First-principles data

Formula  System  Functional  net Hirshfeld charge on the Ta atom [e]  Lowest Hirshfeld (stockholder) charge at any one fluorine centre [e]  Most positive fluorine Hirshfeld atomic charge [e]  Hirshfeld charge on the methanethiolato ligand [e]  Hirshfeld atomic spin population of tantalum  min. Hirshfeld spin on one F atom
gaseous TaF4(SMe)⁻  doublet, anion of: tetrafluoro(methanethiolato)tantalum  ωB97X-D3(BJ)  0.56  -0.35  -0.29  -0.30  0.74  0.01